Crystal	Space group	Theory	Heat of formation [eV per atom]
Ta4Ni20Po3TeSe4	Amm2	r²SCAN+rVV10	-0.3
K3TaTe4	Pnma	r²SCAN+rVV10	-0.9